Relaxed structures from a DFT study of a C vacancy near the interface of SiO2 on 4H-SiC(11-20)

They can include metastable forms and reference structures, such as a clean host or a free molecule. Learned potentials proposed many of the starting structures, and made any amorphous part.

A periodic cell (C79H4O57Si106), relaxed in HSE06:
246
Lattice="10.6618 0 0 0 10.0772 0 0.455 0.5969 26.1351" pbc="T T T"
C 8.129 2.142 0.538
Si 2.828 0.178 0.623
C 2.85 2.104 0.591
C 6.444 9.548 0.613
Si 8.146 0.237 0.726
Si 4.593 5.217 0.738
C 4.572 7.105 0.674
Si 6.365 7.649 0.676
Si 1.048 2.662 0.778
Si 6.356 2.755 0.777
C 0.957 4.558 0.795
C 6.357 4.624 0.835
Si 9.945 5.379 0.805
C 10.074 7.247 0.755
C 1.107 9.539 0.759
Si 1.198 7.697 0.909
Si 9.046 2.755 2.145
Si 0.158 0.197 2.234
Si 5.481 0.177 2.152
Si 3.722 2.699 2.187
C 7.293 7.135 2.233
Si 9.07 7.798 2.246
C 3.705 9.647 2.189
C 9.05 9.684 2.234
C 0.144 2.081 2.268
C 5.485 2.065 2.259
C 3.706 4.583 2.256
C 9.048 4.646 2.282
Si 1.932 5.189 2.304
Si 7.272 5.252 2.321
Si 3.741 7.744 2.267
C 2.006 7.059 2.392
Si 2.832 0.203 3.735
C 2.818 2.096 3.736
C 8.158 2.115 3.721
C 6.405 9.646 3.704
Si 8.176 0.223 3.762
Si 1.035 2.707 3.799
Si 6.375 2.713 3.778
C 1.033 4.588 3.831
C 6.367 4.603 3.82
Si 4.599 5.239 3.795
Si 9.927 5.24 3.819
C 4.633 7.136 3.801
C 9.933 7.141 3.797
Si 1.056 7.745 3.841
Si 6.402 7.763 3.773
C 1.066 9.635 3.772
Si 5.508 0.197 5.239
C 3.737 9.647 5.246
Si 0.211 0.188 5.334
C 0.15 2.075 5.325
C 5.481 2.092 5.302
Si 3.71 2.738 5.279
Si 9.037 2.715 5.291
C 3.706 4.631 5.332
C 9.028 4.604 5.337
Si 7.252 5.243 5.342
C 7.257 7.137 5.325
Si 3.708 7.768 5.337
Si 9.04 7.758 5.331
C 9.075 9.649 5.309
Si 1.924 5.23 5.352
C 1.936 7.125 5.366
Si 8.155 0.193 6.825
Si 3.007 0.262 6.827
C 2.813 2.126 6.801
C 8.133 2.088 6.823
Si 6.36 2.732 6.835
C 6.392 9.643 6.774
Si 1.026 2.697 6.857
C 1.024 4.581 6.874
C 6.344 4.625 6.865
Si 9.918 5.225 6.869
Si 4.562 5.267 6.896
C 9.927 7.126 6.863
C 4.538 7.217 6.939
Si 1.054 7.741 6.894
Si 6.349 7.764 6.86
C 1.155 9.634 6.907
Si 5.372 0.252 8.189
C 5.472 2.115 8.36
C 10.787 2.05 8.39
Si 3.685 2.687 8.36
Si 9.012 2.686 8.376
C 3.675 4.574 8.407
C 9.015 4.574 8.388
Si 1.899 5.182 8.42
Si 7.24 5.216 8.401
C 1.864 7.061 8.435
C 7.238 7.11 8.384
Si 9.016 7.726 8.392
C 9.016 9.616 8.365
Si 0.147 10.236 8.396
Si 3.578 7.78 8.571
C 2.804 1.919 9.843
C 6.225 9.613 9.823
C 8.104 2.047 9.905
Si 1.019 2.62 9.937
Si 6.337 2.676 9.924
C 1.021 4.52 9.948
C 6.348 4.562 9.931
Si 4.568 5.171 9.944
Si 9.902 5.172 9.927
C 9.882 7.065 9.931
Si 6.324 7.719 9.904
Si 2.768 9.999 9.925
Si 8.064 10.234 9.873
C 4.574 7.049 9.961
Si 0.976 7.683 9.957
C 0.95 9.568 9.955
Si 3.648 2.601 11.403
C 7.242 7.088 11.436
C 8.94 9.594 11.428
Si 5.401 10.218 11.425
C 5.43 2.03 11.459
C 10.752 2.041 11.499
Si 8.982 2.659 11.452
C 3.67 4.497 11.456
C 9.009 4.547 11.452
Si 1.909 5.161 11.481
Si 7.233 5.186 11.461
C 1.902 7.059 11.472
Si 3.683 7.658 11.478
Si 9.008 7.707 11.457
C 3.654 9.542 11.507
Si 10.73 10.223 11.474
C 2.705 1.99 12.893
C 4.621 6.978 12.932
C 8.06 2.012 12.982
Si 6.306 2.651 13.02
C 6.355 4.534 13.01
C 1.053 4.583 13.049
Si 4.569 5.103 13.007
Si 9.923 5.197 12.964
C 9.92 7.081 12.997
Si 1.04 7.705 13.017
Si 6.348 7.704 12.953
C 0.953 9.58 13.005
C 6.265 9.595 12.963
Si 2.721 10.192 13.002
Si 8.042 10.192 12.971
Si 0.99 2.684 13.052
Si 3.54 2.554 14.415
Si 8.95 2.697 14.431
Si 3.829 7.645 14.418
C 5.329 2.008 14.545
C 9.007 4.578 14.469
Si 7.256 5.267 14.488
C 7.23 7.128 14.498
C 2.044 7.171 14.54
Si 8.988 7.669 14.518
C 3.672 9.49 14.498
C 8.949 9.525 14.452
Si 10.657 10.183 14.503
C 10.694 2.004 14.582
C 3.692 4.452 14.586
Si 1.963 5.289 14.596
Si 5.406 10.189 14.556
H 8.449 9.903 15.351
H 2.847 2.027 15.607
O 5.448 2.651 15.844
O 0.93 5.027 15.821
O 6.401 4.97 15.847
O 9.67 6.892 15.839
O 4.734 7.242 15.753
O 3.03 9.436 15.812
O 6.173 9.441 15.805
Si 9.986 5.285 15.901
O 0.527 9.433 15.851
O 8.434 2.307 15.956
O 0.311 2.407 15.966
Si 4.962 4.237 15.979
Si 6.27 7.799 15.969
Si 1.748 8.376 15.965
Si 9.667 2.783 16.926
O 9.572 4.399 17.203
O 4.341 4.562 17.419
O 6.927 7.492 17.425
O 1.626 7.596 17.362
O 9.687 2.06 18.334
Si 7.15 8.122 18.914
Si 4.538 4.29 18.989
Si 1.701 7.81 18.957
O 8.587 8.879 18.981
O 5.837 9.043 19.145
O 3.273 8.073 19.223
O 3.994 2.833 19.332
O 0.601 8.936 19.344
O 6.099 4.355 19.369
O 3.735 10.456 19.639
Si 9.314 2.131 19.901
O 3.719 5.354 19.857
O 1.378 6.503 19.862
Si 4.393 9.032 19.863
Si 9.813 9.225 20.004
O 7.769 2.498 20.124
O 7.193 7.088 20.146
Si 3.311 1.754 20.282
O 1.72 1.985 20.286
O 9.655 0.677 20.462
Si 6.874 3.725 20.643
O 10.178 3.211 20.726
Si 2.459 5.723 20.791
Si 0.995 2.993 21.317
O 7.738 4.888 21.335
O 1.752 4.413 21.392
O 9.732 8.432 21.399
O 4.582 8.654 21.419
Si 7.181 6.374 21.595
O 5.82 3.255 21.748
O 3.737 1.79 21.836
O 3.029 6.61 22.024
O 5.666 6.383 22.175
Si 4.41 7.378 22.395
Si 5.024 2.231 22.685
O 8.117 7.034 22.733
O 1.019 2.337 22.805
Si 9.003 8.378 22.831
O 5.935 0.959 23.012
O 8.016 9.607 23.152
Si 7.226 0.694 23.944
O 4.405 7.899 23.92
O 8.114 2.053 23.957
O 4.563 2.94 24.048
O 10.147 8.302 23.981
O 10.067 3.807 24.079
Si 0.882 3.165 24.182
O 2.249 4.047 24.359
O 7.62 4.584 24.465
Si 8.674 3.331 24.774
Si 3.664 3.695 25.136
Si 3.978 8.368 25.393
Si 10.326 9 25.421
O 6.512 10.498 25.399
Si 7.793 5.816 25.532
O 7.469 7.435 25.486
O 3.893 10.006 25.486
O 9.176 10.135 25.542
O 0.789 2.479 25.649
O 4.34 5.119 25.556
O 0.989 9.975 25.555
H 6.043 2.916 25.744
O 9.4 5.674 25.708
O 2.494 7.764 25.729
H 1.938 5.555 26.06

A periodic cell (C79H4O57Si106, charge -1, net moment 1 μB), relaxed in HSE06:
246
Lattice="10.6618 0 0 0 10.0772 0 0.455 0.5969 26.1351" pbc="T T T"
C 8.133 2.113 0.545
Si 2.833 0.146 0.645
C 2.853 2.071 0.602
C 6.446 9.518 0.618
Si 8.15 0.206 0.736
Si 4.596 5.184 0.748
C 4.577 7.072 0.672
Si 6.37 7.618 0.68
Si 1.051 2.63 0.793
Si 6.358 2.723 0.79
C 0.961 4.526 0.801
C 6.361 4.593 0.841
Si 9.949 5.348 0.814
C 10.078 7.217 0.755
C 1.112 9.508 0.771
Si 1.202 7.665 0.916
Si 5.485 0.143 2.168
Si 3.724 2.661 2.208
Si 9.05 2.724 2.16
C 7.3 7.103 2.23
C 3.71 9.613 2.207
C 9.056 9.654 2.239
Si 0.166 0.164 2.252
C 0.149 2.049 2.279
C 5.489 2.031 2.267
C 3.71 4.545 2.259
C 9.053 4.615 2.288
Si 1.938 5.156 2.314
Si 7.276 5.221 2.331
Si 3.748 7.71 2.271
Si 9.077 7.767 2.252
C 2.012 7.026 2.393
C 8.163 2.084 3.729
C 6.409 9.613 3.71
Si 2.842 0.16 3.778
Si 8.181 0.191 3.775
C 2.821 2.052 3.752
Si 1.043 2.672 3.816
Si 6.378 2.677 3.795
C 1.04 4.555 3.835
C 6.373 4.568 3.824
Si 4.601 5.197 3.804
Si 9.936 5.21 3.826
C 4.64 7.094 3.787
C 9.944 7.111 3.795
Si 1.067 7.714 3.85
Si 6.407 7.73 3.775
C 1.073 9.602 3.784
Si 5.506 0.158 5.26
C 0.158 2.048 5.337
C 5.487 2.055 5.312
Si 3.706 2.676 5.313
Si 9.046 2.686 5.303
C 3.705 4.57 5.328
C 9.038 4.576 5.34
Si 7.262 5.213 5.346
C 7.276 7.106 5.313
Si 3.725 7.727 5.331
Si 9.05 7.736 5.331
C 3.743 9.604 5.29
C 9.088 9.625 5.313
Si 0.229 0.16 5.359
Si 1.933 5.197 5.361
C 1.944 7.093 5.369
Si 8.157 0.17 6.829
C 2.821 2.064 6.844
C 8.139 2.065 6.83
Si 6.365 2.702 6.849
Si 6.358 7.734 6.843
C 6.406 9.615 6.778
Si 1.045 2.665 6.876
C 1.03 4.557 6.879
C 6.362 4.586 6.862
Si 4.582 5.215 6.872
Si 9.926 5.208 6.872
C 4.586 7.104 6.865
C 9.929 7.108 6.861
Si 1.056 7.73 6.898
C 1.152 9.613 6.926
Si 3.084 10.234 6.993
Si 5.325 0.237 8.173
C 5.471 2.114 8.373
C 10.785 2.054 8.407
Si 3.68 2.694 8.381
Si 9.013 2.684 8.38
C 3.68 4.577 8.399
C 9.015 4.574 8.391
Si 1.903 5.189 8.418
Si 7.24 5.212 8.396
C 1.875 7.058 8.424
C 7.241 7.106 8.377
Si 9.015 7.729 8.386
Si 3.615 7.779 8.414
C 9.012 9.616 8.372
Si 10.806 10.236 8.404
C 6.214 9.629 9.818
C 2.768 2.038 9.898
C 8.097 2.062 9.91
Si 6.328 2.694 9.92
C 6.341 4.582 9.93
Si 4.561 5.207 9.926
Si 9.898 5.202 9.922
C 4.557 7.09 9.909
C 9.889 7.093 9.926
Si 0.994 7.719 9.938
Si 6.311 7.74 9.882
Si 2.742 10.159 9.883
Si 8.047 10.247 9.868
Si 1.003 2.67 9.953
C 1.006 4.558 9.951
C 0.94 9.603 9.968
Si 3.632 2.667 11.419
C 9.001 4.576 11.45
C 7.234 7.115 11.424
Si 3.671 7.712 11.425
Si 9.002 7.737 11.443
C 8.925 9.621 11.43
Si 5.381 10.25 11.405
C 5.413 2.065 11.459
C 10.736 2.072 11.509
Si 8.97 2.685 11.45
C 3.668 4.553 11.459
Si 1.904 5.202 11.474
Si 7.224 5.216 11.451
C 1.897 7.095 11.464
C 3.633 9.593 11.471
Si 10.716 10.252 11.469
C 2.695 2.03 12.905
C 4.612 7.03 12.9
Si 6.34 7.743 12.931
C 8.045 2.045 12.984
Si 6.292 2.684 13.012
C 1.046 4.618 13.047
C 6.345 4.57 13.007
Si 4.564 5.156 12.994
Si 9.916 5.229 12.955
C 9.914 7.112 12.99
Si 1.034 7.742 13.001
C 0.945 9.616 13.005
C 6.251 9.632 12.954
Si 2.715 10.229 12.977
Si 8.028 10.224 12.963
Si 0.979 2.718 13.05
Si 3.531 2.594 14.418
Si 8.938 2.729 14.428
Si 3.821 7.686 14.388
C 8.939 9.559 14.448
C 5.319 2.044 14.542
C 8.999 4.611 14.466
Si 7.248 5.304 14.478
C 2.037 7.208 14.528
C 7.222 7.164 14.483
Si 8.98 7.703 14.505
C 3.663 9.528 14.482
Si 5.394 10.224 14.542
Si 10.65 10.214 14.498
C 10.683 2.037 14.583
C 3.688 4.496 14.582
Si 1.956 5.327 14.586
H 8.44 9.934 15.348
H 2.852 2.085 15.626
O 4.723 7.278 15.73
O 5.453 2.692 15.839
O 6.397 5.016 15.845
O 0.924 5.067 15.817
O 9.657 6.927 15.835
O 3.016 9.479 15.798
O 6.16 9.476 15.799
Si 9.979 5.321 15.891
Si 6.259 7.834 15.947
Si 1.743 8.412 15.946
O 0.514 9.461 15.852
O 8.426 2.346 15.96
O 0.304 2.44 15.969
Si 4.96 4.276 15.966
Si 9.661 2.822 16.921
O 9.571 4.438 17.202
O 1.635 7.626 17.347
O 4.346 4.585 17.418
O 6.911 7.523 17.411
O 9.679 2.099 18.333
Si 1.712 7.812 18.941
Si 7.149 8.131 18.902
Si 4.541 4.288 18.98
O 8.592 8.878 18.98
O 3.285 8.066 19.222
O 5.845 9.058 19.162
O 3.987 2.832 19.317
O 0.611 8.932 19.348
O 6.101 4.335 19.367
O 3.723 10.454 19.629
O 1.389 6.496 19.838
Si 9.317 2.138 19.899
O 3.731 5.346 19.865
Si 4.394 9.036 19.863
Si 9.821 9.225 19.999
O 7.77 2.487 20.142
O 7.192 7.082 20.124
Si 3.311 1.754 20.274
O 1.72 1.99 20.287
O 9.67 0.681 20.444
Si 6.872 3.716 20.648
O 10.178 3.213 20.737
Si 2.462 5.723 20.782
Si 0.997 2.994 21.323
O 7.734 4.888 21.327
O 1.751 4.417 21.389
O 9.741 8.44 21.399
O 4.573 8.664 21.423
Si 7.179 6.376 21.578
O 3.748 1.781 21.824
O 5.82 3.252 21.758
O 3.025 6.616 22.014
O 5.664 6.391 22.156
Si 4.406 7.381 22.392
Si 5.028 2.217 22.689
O 8.121 7.031 22.712
O 1.028 2.33 22.805
Si 9.009 8.372 22.83
O 5.943 0.948 23.011
O 8.018 9.597 23.149
O 4.404 7.888 23.919
Si 7.23 0.678 23.952
O 8.12 2.034 23.96
O 10.15 8.286 23.98
O 4.559 2.912 24.053
O 10.071 3.781 24.085
Si 0.888 3.145 24.194
O 2.256 4.023 24.366
O 7.627 4.561 24.467
Si 8.679 3.308 24.789
Si 3.667 3.663 25.154
Si 3.982 8.343 25.402
Si 10.33 8.974 25.43
O 6.516 10.473 25.402
Si 7.795 5.787 25.543
O 7.472 7.404 25.484
O 3.898 9.979 25.5
O 9.176 10.108 25.544
O 4.348 5.088 25.559
O 0.991 9.951 25.564
O 0.796 2.452 25.654
O 9.403 5.643 25.714
O 2.495 7.739 25.727
H 6.048 2.891 25.752
H 1.942 5.523 26.067

A periodic cell (C79H4O57Si106, charge -1, net moment 1 μB), relaxed in HSE06:
246
Lattice="10.6618 0 0 0 10.0772 0 0.455 0.5969 26.1351" pbc="T T T"
C 8.134 2.113 0.545
Si 2.833 0.146 0.645
C 2.854 2.071 0.602
C 6.447 9.518 0.617
Si 8.152 0.206 0.735
Si 4.597 5.184 0.747
C 4.577 7.072 0.672
Si 6.371 7.618 0.679
Si 1.052 2.63 0.792
Si 6.359 2.723 0.79
C 0.962 4.526 0.8
C 6.362 4.593 0.841
Si 9.95 5.348 0.813
C 10.079 7.217 0.754
C 1.113 9.508 0.77
Si 1.203 7.665 0.915
Si 5.486 0.144 2.167
Si 3.725 2.661 2.207
Si 9.051 2.725 2.159
C 7.301 7.103 2.229
C 3.711 9.613 2.207
C 9.056 9.654 2.239
Si 0.167 0.165 2.252
C 0.15 2.049 2.278
C 5.49 2.032 2.267
C 3.71 4.545 2.258
C 9.054 4.616 2.287
Si 1.938 5.156 2.313
Si 7.277 5.221 2.33
Si 3.749 7.71 2.271
Si 9.077 7.767 2.252
C 2.013 7.026 2.392
C 8.164 2.084 3.728
C 6.41 9.613 3.709
Si 2.842 0.16 3.778
Si 8.182 0.191 3.774
C 2.822 2.053 3.751
Si 1.044 2.673 3.815
Si 6.378 2.678 3.794
C 1.04 4.556 3.834
C 6.373 4.568 3.823
Si 4.602 5.197 3.804
Si 9.937 5.21 3.826
C 4.641 7.095 3.787
C 9.944 7.111 3.795
Si 1.067 7.714 3.849
Si 6.408 7.73 3.774
C 1.073 9.602 3.784
Si 5.506 0.159 5.26
C 0.159 2.048 5.336
C 5.487 2.055 5.312
Si 3.707 2.676 5.312
Si 9.047 2.687 5.303
C 3.706 4.57 5.328
C 9.038 4.577 5.339
Si 7.262 5.213 5.346
C 7.277 7.107 5.313
Si 3.725 7.727 5.331
Si 9.051 7.736 5.33
C 3.743 9.604 5.29
C 9.088 9.626 5.313
Si 0.23 0.16 5.359
Si 1.934 5.197 5.361
C 1.945 7.094 5.368
Si 8.157 0.171 6.829
C 2.822 2.066 6.843
C 8.139 2.066 6.83
Si 6.365 2.703 6.849
Si 6.359 7.735 6.842
C 6.406 9.616 6.778
Si 1.045 2.666 6.876
C 1.03 4.558 6.879
C 6.363 4.587 6.862
Si 4.582 5.216 6.872
Si 9.926 5.209 6.872
C 4.586 7.104 6.864
C 9.929 7.109 6.861
Si 1.056 7.731 6.897
C 1.153 9.613 6.926
Si 3.084 10.236 6.992
Si 5.325 0.238 8.172
C 5.471 2.115 8.373
C 10.785 2.055 8.406
Si 3.68 2.695 8.381
Si 9.013 2.685 8.38
C 3.68 4.579 8.399
C 9.016 4.576 8.391
Si 1.903 5.19 8.418
Si 7.24 5.213 8.396
C 1.875 7.059 8.424
C 7.241 7.107 8.377
Si 9.015 7.73 8.386
Si 3.616 7.78 8.414
C 9.012 9.617 8.371
Si 10.806 10.238 8.404
C 6.214 9.631 9.817
C 2.768 2.04 9.897
C 8.097 2.064 9.91
Si 6.328 2.695 9.92
C 6.341 4.583 9.93
Si 4.561 5.208 9.926
Si 9.898 5.203 9.922
C 4.558 7.092 9.909
C 9.889 7.095 9.926
Si 0.994 7.721 9.937
Si 6.311 7.742 9.883
Si 2.742 10.161 9.881
Si 8.047 10.248 9.867
Si 1.003 2.671 9.953
C 1.006 4.559 9.951
C 0.939 9.605 9.968
Si 3.632 2.668 11.418
C 9 4.577 11.45
C 7.234 7.117 11.424
Si 3.671 7.714 11.425
Si 9.002 7.739 11.444
C 8.925 9.623 11.43
Si 5.381 10.252 11.404
C 5.413 2.067 11.459
C 10.735 2.074 11.509
Si 8.97 2.687 11.45
C 3.668 4.555 11.46
Si 1.904 5.204 11.474
Si 7.224 5.218 11.451
C 1.897 7.097 11.464
C 3.632 9.596 11.47
Si 10.716 10.254 11.469
C 2.695 2.032 12.905
C 4.612 7.033 12.9
Si 6.34 7.745 12.932
C 8.045 2.047 12.985
Si 0.979 2.72 13.05
Si 6.291 2.687 13.012
C 1.045 4.62 13.047
C 6.344 4.573 13.008
Si 4.563 5.159 12.994
Si 9.915 5.232 12.956
C 9.913 7.114 12.99
Si 1.034 7.744 13.001
C 0.944 9.618 13.005
C 6.251 9.634 12.953
Si 2.714 10.231 12.976
Si 8.027 10.226 12.963
Si 3.531 2.596 14.417
Si 8.938 2.732 14.428
Si 3.82 7.689 14.388
C 8.939 9.561 14.448
C 5.318 2.047 14.541
C 8.998 4.613 14.467
Si 7.247 5.306 14.479
C 2.037 7.21 14.528
C 7.221 7.167 14.485
Si 8.98 7.706 14.505
C 3.662 9.53 14.482
Si 5.394 10.227 14.54
Si 10.649 10.217 14.498
C 10.683 2.039 14.582
C 3.687 4.499 14.582
Si 1.955 5.329 14.586
H 8.439 9.936 15.348
H 2.852 2.087 15.625
O 4.721 7.281 15.731
O 5.453 2.695 15.837
O 6.394 5.019 15.847
O 0.923 5.07 15.817
O 9.656 6.929 15.835
O 3.016 9.483 15.797
O 6.159 9.481 15.798
Si 9.978 5.324 15.892
Si 6.257 7.839 15.948
Si 1.743 8.415 15.946
O 0.513 9.464 15.852
O 8.427 2.348 15.961
O 0.305 2.443 15.969
Si 4.958 4.277 15.967
Si 9.662 2.824 16.921
O 9.571 4.44 17.202
O 1.638 7.63 17.348
O 4.343 4.582 17.42
O 6.906 7.532 17.415
O 9.683 2.101 18.333
Si 1.712 7.809 18.942
Si 7.142 8.145 18.904
Si 4.542 4.271 18.979
O 8.588 8.887 18.981
O 3.292 8.038 19.227
O 5.835 9.075 19.16
O 4.043 2.79 19.3
O 0.613 8.932 19.347
O 6.099 4.357 19.373
O 3.668 10.428 19.64
O 1.38 6.495 19.838
Si 9.316 2.14 19.898
O 3.697 5.294 19.873
Si 4.385 9.03 19.864
Si 9.821 9.228 19.997
O 7.768 2.495 20.131
O 7.182 7.098 20.128
Si 3.316 1.754 20.267
O 1.734 2.041 20.273
O 9.672 0.684 20.442
Si 6.874 3.726 20.646
O 10.171 3.213 20.742
Si 2.447 5.722 20.789
Si 0.99 3.008 21.329
O 7.74 4.897 21.321
O 1.715 4.443 21.427
O 9.74 8.441 21.397
O 4.581 8.664 21.424
Si 7.178 6.382 21.577
O 3.756 1.784 21.816
O 5.829 3.258 21.76
O 3.027 6.623 22.006
O 5.663 6.387 22.157
Si 4.409 7.381 22.392
Si 5.033 2.221 22.685
O 8.119 7.035 22.712
O 1.03 2.325 22.803
Si 9.01 8.374 22.829
O 5.946 0.95 23.009
O 8.021 9.6 23.148
O 4.404 7.887 23.918
Si 7.232 0.68 23.951
O 8.121 2.035 23.961
O 4.56 2.913 24.05
O 10.152 8.287 23.978
O 10.074 3.779 24.083
Si 0.89 3.141 24.192
O 2.258 4.02 24.366
O 7.629 4.561 24.466
Si 8.681 3.309 24.789
Si 3.669 3.662 25.152
Si 3.983 8.342 25.402
Si 10.331 8.974 25.429
O 6.518 10.474 25.4
Si 7.797 5.787 25.543
O 7.474 7.404 25.484
O 3.899 9.979 25.5
O 9.177 10.108 25.544
O 4.349 5.087 25.559
O 0.992 9.951 25.563
O 0.796 2.45 25.653
O 9.405 5.642 25.713
O 2.496 7.739 25.727
H 6.049 2.89 25.751
H 1.943 5.523 26.066

A periodic cell (C79H4O57Si106, charge -2), relaxed in HSE06:
246
Lattice="10.6618 0 0 0 10.0772 0 0.455 0.5969 26.1351" pbc="T T T"
C 2.852 2.038 0.617
C 8.131 2.084 0.554
C 6.443 9.49 0.627
Si 2.832 0.113 0.675
Si 8.149 0.175 0.748
C 4.575 7.041 0.674
Si 6.368 7.588 0.687
Si 1.051 2.598 0.811
Si 6.354 2.692 0.808
C 0.96 4.494 0.809
Si 4.594 5.152 0.763
Si 9.948 5.316 0.825
C 10.076 7.186 0.756
C 1.11 9.476 0.784
C 6.36 4.562 0.851
Si 1.201 7.633 0.925
Si 5.479 0.11 2.189
Si 3.721 2.622 2.236
Si 9.052 2.693 2.176
C 7.301 7.072 2.23
C 3.705 9.581 2.235
C 9.056 9.624 2.245
Si 0.17 0.131 2.275
C 0.149 2.017 2.291
C 5.488 1.999 2.28
C 3.707 4.507 2.266
C 9.053 4.585 2.294
Si 1.938 5.122 2.327
Si 7.275 5.19 2.343
Si 3.747 7.678 2.281
Si 9.076 7.738 2.26
C 2.011 6.992 2.395
C 8.163 2.054 3.737
C 6.403 9.584 3.721
Si 2.851 0.115 3.85
Si 8.172 0.16 3.785
C 2.822 2.01 3.776
Si 1.049 2.636 3.836
Si 6.376 2.643 3.815
C 1.042 4.522 3.842
C 6.373 4.534 3.83
Si 4.597 5.156 3.816
Si 9.941 5.181 3.834
C 4.64 7.051 3.777
C 9.947 7.081 3.794
Si 6.401 7.702 3.777
C 1.075 9.568 3.801
Si 1.07 7.685 3.861
Si 5.485 0.121 5.294
C 5.491 2.022 5.329
Si 9.057 2.659 5.313
C 3.702 4.513 5.332
C 9.041 4.549 5.34
Si 7.267 5.188 5.348
C 7.283 7.08 5.303
Si 3.73 7.706 5.324
Si 9.049 7.715 5.328
C 9.082 9.602 5.307
Si 0.226 0.125 5.382
C 0.165 2.018 5.352
Si 3.697 2.604 5.364
Si 1.938 5.165 5.373
C 1.945 7.062 5.374
C 3.748 9.56 5.358
C 8.148 2.047 6.837
C 4.622 7.027 6.805
Si 6.365 7.717 6.829
C 6.428 9.597 6.786
Si 8.162 10.229 6.828
C 2.837 1.992 6.905
Si 1.075 2.62 6.897
Si 6.375 2.68 6.858
C 1.03 4.526 6.884
C 6.376 4.56 6.861
Si 4.595 5.172 6.853
Si 9.928 5.186 6.872
C 9.913 7.079 6.857
Si 1.031 7.72 6.893
C 1.075 9.577 6.932
Si 3.099 10.008 7.361
Si 5.389 0.23 8.223
Si 3.609 7.77 8.23
C 5.489 2.127 8.388
C 10.781 2.051 8.422
Si 3.684 2.695 8.386
Si 9.017 2.683 8.383
C 3.685 4.583 8.392
C 9.014 4.573 8.395
Si 1.9 5.186 8.41
Si 7.242 5.214 8.389
C 1.866 7.043 8.411
C 7.242 7.105 8.37
Si 9.011 7.732 8.376
C 8.998 9.616 8.383
Si 10.783 10.226 8.398
Si 2.683 0.235 9.785
C 4.537 7.163 9.832
C 6.269 9.651 9.846
C 2.75 2.133 9.929
C 8.1 2.082 9.921
Si 6.333 2.724 9.916
C 6.337 4.615 9.93
Si 9.896 5.225 9.915
Si 4.556 5.257 9.894
C 9.89 7.115 9.92
Si 1.001 7.745 9.916
Si 6.312 7.769 9.861
Si 8.062 10.263 9.879
Si 0.989 2.707 9.957
C 0.995 4.585 9.954
C 0.923 9.629 9.974
Si 3.633 2.727 11.42
Si 8.97 2.714 11.45
C 3.672 4.611 11.45
C 8.998 4.604 11.449
Si 7.224 5.248 11.443
C 7.233 7.142 11.412
Si 3.662 7.765 11.36
Si 9.004 7.765 11.431
C 3.622 9.647 11.37
C 8.934 9.647 11.443
Si 5.381 10.286 11.379
C 5.41 2.104 11.456
C 10.73 2.099 11.518
Si 1.902 5.238 11.461
C 1.896 7.129 11.45
Si 10.714 10.276 11.466
C 2.697 2.071 12.903
Si 9.915 5.261 12.947
C 4.609 7.082 12.857
Si 6.339 7.783 12.909
C 6.246 9.669 12.942
Si 2.723 10.267 12.914
C 8.041 2.079 12.988
Si 6.288 2.72 13.003
Si 0.979 2.75 13.044
C 6.342 4.607 13.004
C 1.046 4.651 13.042
Si 4.564 5.207 12.974
C 9.915 7.144 12.984
Si 1.036 7.777 12.981
C 0.954 9.651 13.001
Si 8.025 10.257 12.956
Si 3.82 7.726 14.347
Si 3.53 2.633 14.41
Si 8.938 2.762 14.424
C 3.669 9.564 14.43
C 8.94 9.594 14.442
C 5.315 2.081 14.534
C 8.997 4.645 14.463
Si 7.245 5.342 14.468
C 2.04 7.243 14.509
C 7.219 7.202 14.47
Si 8.98 7.739 14.492
Si 10.654 10.247 14.489
Si 5.393 10.261 14.52
C 10.684 2.071 14.58
C 3.691 4.54 14.572
Si 1.956 5.364 14.572
H 8.448 9.967 15.347
H 2.859 2.144 15.631
O 4.714 7.321 15.701
O 2.994 9.546 15.733
O 5.463 2.733 15.829
O 0.925 5.111 15.81
O 6.394 5.062 15.843
O 9.649 6.962 15.831
O 6.149 9.516 15.789
Si 9.978 5.358 15.881
Si 6.25 7.873 15.925
Si 1.747 8.454 15.915
O 0.501 9.487 15.853
O 8.43 2.382 15.963
O 0.309 2.475 15.969
Si 4.961 4.313 15.952
Si 9.668 2.861 16.916
O 9.579 4.476 17.199
O 1.67 7.672 17.326
O 4.35 4.603 17.415
O 6.89 7.563 17.401
O 9.691 2.138 18.331
Si 1.727 7.817 18.922
Si 7.14 8.151 18.894
Si 4.544 4.274 18.968
O 8.593 8.882 18.981
O 3.303 8.043 19.229
O 5.845 9.09 19.175
O 4.025 2.799 19.288
O 0.619 8.928 19.342
O 6.101 4.338 19.37
O 3.672 10.435 19.635
O 1.394 6.492 19.805
Si 9.322 2.149 19.894
O 3.714 5.301 19.873
Si 4.39 9.039 19.87
Si 9.828 9.227 19.993
O 7.773 2.489 20.137
O 7.176 7.089 20.107
Si 3.315 1.76 20.265
O 1.732 2.04 20.278
O 9.683 0.688 20.422
Si 6.873 3.716 20.649
O 10.172 3.216 20.751
Si 2.453 5.726 20.774
Si 0.993 3.011 21.336
O 7.734 4.896 21.313
O 1.719 4.448 21.412
O 9.75 8.452 21.398
O 4.576 8.675 21.43
Si 7.173 6.383 21.562
O 3.763 1.784 21.81
O 5.834 3.248 21.767
O 3.021 6.632 21.992
O 5.659 6.394 22.142
Si 4.403 7.386 22.393
Si 5.036 2.211 22.694
O 8.122 7.034 22.689
O 1.037 2.325 22.804
Si 9.013 8.371 22.829
O 5.947 0.938 23.012
O 8.018 9.591 23.144
O 4.396 7.877 23.92
Si 7.231 0.664 23.964
O 8.121 2.018 23.966
O 10.15 8.274 23.979
O 4.556 2.894 24.056
O 10.073 3.753 24.091
Si 0.891 3.124 24.208
O 2.261 3.997 24.375
O 7.629 4.538 24.471
Si 8.68 3.286 24.808
Si 3.668 3.632 25.174
Si 3.98 8.317 25.416
Si 10.328 8.95 25.441
O 6.516 10.449 25.406
O 7.469 7.374 25.484
O 3.898 9.953 25.52
O 9.169 10.081 25.546
O 4.35 5.058 25.567
Si 7.793 5.757 25.558
O 0.986 9.929 25.575
O 0.798 2.425 25.661
O 9.402 5.61 25.722
O 2.491 7.714 25.727
H 6.048 2.865 25.764
H 1.943 5.492 26.077
